First-principles data

Q: What does r2SCAN+SOC give for an In-for-Ag substitution in Ca5Ag2Cd in Fmmm (1 in 8) (remark: doubtful: it includes the strain energy of another functional's geometry)?
A: The energy of substitution is -0.40 eV.